{"compound": "Zr3AuAl3Si2", "space_group": "P-62m", "method": "optB86b-vdW", "formation energy [eV/atom]": -0.6}
{"compound": "MgSe2Sn", "space_group": "No. 156", "method": "SevenNet-l3i5 (machine-learned potential)", "formation energy [eV/atom]": -0.8}
{"compound": "CaV2O6", "space_group": "C2/m", "measured": "formation enthalpy -2330 kJ/mol (298 K)", "method": "RPA@r2SCAN", "remark": "doubtful: it includes the strain energy of another functional's geometry", "formation energy [eV/atom]": -2.7}
{"compound": "Al2NbRh3", "space_group": "No. 123", "method": "HSE06", "formation energy [eV/atom]": -1.1}
{"compound": "CdO8Sn2Zn3", "space_group": "No. 166", "method": "PBEsol", "formation energy [eV/atom]": -1.4}
{"compound": "Ag4In", "space_group": "No. 12", "method": "SCAN", "remark": "doubtful: it includes the strain energy of another functional's geometry", "formation energy [eV/atom]": 0.0}
{"compound": "BiO7Y3", "space_group": "No. 63", "method": "SevenNet-0 (machine-learned potential)", "formation energy [eV/atom]": -2.7}
{"compound": "Pb3S2Se2Sn", "space_group": "No. 65", "method": "optPBE-vdW", "formation energy [eV/atom]": -0.6}